Simulation summary

According to MACE-MPA-0 (machine-learned potential), La3ScO4Cl4 [I4mm] (remark: without LO-TO splitting) has a highest zone-center phonon of 562 cm-1. At the MACE-MPA-0 (machine-learned potential) level, Fe₂PdNi [No. 123] (remark: without LO-TO splitting) shows a highest zone-center phonon of 227 cm-1. According to rigid-ion Morse (force field), MgCoO₂ [No. 156] (remark: not the ground state; without LO-TO splitting) has a highest zone-center phonon of 643 cm-1. According to PET-MAD-S 1.6 (machine-learned potential), CuAu-I ordered InGaAs2 [P-4m2] (remark: without LO-TO splitting) has a highest zone-center phonon of 239 cm-1.